crystal  space group  method  remark  energy of mixing ΔE_mix (reference states: GeSiO4 and SnSiO4, both in space group P321) [meV/atom]
GeO8Si2Sn  P3  DFT-HSE06  doubtful: it includes the strain energy of another functional's geometry  -7.917